crystal	case	method	remark	O 1s BE shift (initial state only) vs. mean O BE of the defect-free film [eV]	defect-induced initial-state shift in the O 1s binding energy of the same atom [eV]
non-crystalline InGaZnO4	O atom (bonded to 1 Ga and 2 Zn; to 2 Ga and 1 Zn without the defect; 3.43 Å from the defect) at interstitial H (charge -1; as a hydroxyl; nearest metals Ga at 2.5 Å, In at 2.7 Å, In at 2.9 Å, In at 2.9 Å and Zn at 3.0 Å)	r²SCAN	not checked against measurements; a learned potential made the glass; it may ionize in a larger cell; metals trap two of the electrons, and in HSE06 such forms are almost never as stable as charge +1; includes a lasting rearrangement of the glass; without the cell's charged background, about 0.2 eV higher per unit of positive charge; with the core hole its sign may differ	-0.24	-0.67